Simulation summary

thermal ALD of Rh on Rh(111) from Rh(acac)(cod), then O3, then H2, doses: 10 Pa for 2 s then 100 Pa for 10 s then 100 Pa for 10 s, with 5 s purges, acac: acetylacetonate, cod: 1,5-cyclooctadiene by a mean-field microkinetic model on r2SCAN+rVV10//rev-vdW-DF2 (worse than guessing on published processes) (remark: this model missed its lab check; the model has no sink for the precursor's carbon, so any that stays limits growth; the slab's lower magnetic state isn't used; near this end, the cycles swing, perhaps falsely, and their mean is taken) -> lowest temperature of the ALD window (scanned from 50 to 400 °C) 125 °C
Ir thermal ALD on Ir(111) with Ir(CH2CHCH2)3 as the precursor and HCOOH as the co-reactant, doses: 10 Pa for 2 s then 100 Pa for 10 s, with 5 s purges by a mean-field microkinetic model on optB88-vdW//rev-vdW-DF2 (worse than guessing on published processes) (remark: this model missed its lab check; the precursor already loosens a ligand as it lands; the model has no sink for the precursor's carbon, so any that stays limits growth) -> lowest temperature of the ALD window (scanned from 50 to 400 °C) 325 °C
Co thermal ALD process CoCl2/NH3/H2 on Co(0001), doses: 10 Pa for 2 s then 100 Pa for 10 s then 100 Pa for 10 s, with 5 s purges by a mean-field microkinetic model on optB88-vdW//rev-vdW-DF2 (worse than guessing on published processes) (remark: this model missed its lab check; growth may be false or begin too cold, as the functionals may put it too far downhill) -> lowest temperature of the ALD window (scanned from 50 to 400 °C) 175 °C, highest temperature of the ALD window (scanned from 50 to 400 °C) 325 °C
thermal ALD of Ru on Ru(0001) from Ru(acac)3, then O2, then NH3, doses: 10 Pa for 2 s then 100 Pa for 10 s then 100 Pa for 10 s, with 5 s purges, acac: acetylacetonate by a mean-field microkinetic model on rev-vdW-DF2 (worse than guessing on published processes) (remark: this model missed its lab check; the model has no sink for the precursor's carbon, so any that stays limits growth; rests on which adsorbates are assumed to crowd each other; the precursor may go on decomposing, so the real window may end far lower; the film may be impure) -> lowest temperature of the ALD window (scanned from 50 to 400 °C) 150 °C
Mo thermal ALD process Mo(C6H6)2/O2/NH3 on Mo(110), doses: 10 Pa for 2 s then 100 Pa for 10 s then 100 Pa for 10 s, with 5 s purges by a mean-field microkinetic model on RPBE//rev-vdW-DF2 (worse than guessing on published processes) (remark: this model missed its lab check; the model has no sink for the precursor's carbon, so any that stays limits growth; saturation is unsure, as dense layers rebuild the surface; near this end, the lack of growth may be false, as a ligand can't leave in the model) -> lowest temperature of the ALD window (scanned from 50 to 400 °C) 125 °C
AB-type thermal ALD process (A = NiCp2, B = SiH3Cl) for NiSi2 on the Si-terminated NiSi2(111) surface, doses: 10 Pa for 2 s then 100 Pa for 10 s, with 5 s purges by a mean-field microkinetic model on r2SCAN+rVV10//rev-vdW-DF2 (worse than guessing on published processes) (remark: this model missed its lab check; growth from the precursor alone may be false; the model has no sink for the precursor's carbon, so any that stays limits growth; some by-products' volatility is assumed; saturation is unsure, as dense layers rebuild the surface) -> lowest temperature of the ALD window (scanned from 50 to 400 °C) 375 °C
thermal ALD of MoSi2 on Si-terminated hexagonal MoSi2(10-11) from MoF6, then SiH4, then H2, doses: 10 Pa for 2 s then 100 Pa for 10 s then 100 Pa for 10 s, with 5 s purges by a mean-field microkinetic model on rev-vdW-DF2 (worse than guessing on published processes) (remark: this model missed its lab check; some by-products' volatility is assumed; saturation is unsure, as dense layers rebuild the surface; a dose's limit may be the assumed depth at some temperatures) -> lowest temperature of the ALD window (scanned from 50 to 400 °C) 150 °C, highest temperature of the ALD window (scanned from 50 to 400 °C) 400 °C
thermal ALD, film: NbSi2, starting surface: NbSi2(10-12), Si-terminated, pulse sequence: NbI5, SiH3Cl, doses: 10 Pa for 2 s then 100 Pa for 10 s, with 5 s purges by a mean-field microkinetic model on optB88-vdW//rev-vdW-DF2 (worse than guessing on published processes) (remark: this model missed its lab check; saturation is unsure, as dense layers rebuild the surface; a dose's limit may be the assumed depth at some temperatures) -> lowest temperature of the ALD window (scanned from 50 to 400 °C) 100 °C
thermal ALD cycle RhCl3 → purge → Al(C2H5)3 → purge for RhAl on the Al/Rh-terminated (110) surface of RhAl, doses: 10 Pa for 2 s then 100 Pa for 10 s, with 5 s purges by a mean-field microkinetic model on r2SCAN+rVV10//rev-vdW-DF2 (worse than guessing on published processes) (remark: this model missed its lab check; growth from the precursor alone may be false; saturation is unsure, as dense layers rebuild the surface) -> lowest temperature of the ALD window (scanned from 50 to 400 °C) 125 °C, highest temperature of the ALD window (scanned from 50 to 400 °C) 125 °C